Formula  Case  Functional  Remark  ¹⁷O NMR quadrupolar coupling parameter C_Q [MHz]  ηQ
amorphous InGaZnO4 of low density (4.75 g/cm³)  O atom (bonded to 2 In and 1 Ga at 1.85 to 2.12 Å), defect-free, quenched sample 3  DFT-r2SCAN  such values missed their lab check; a learned potential made the glass  4.84  0.47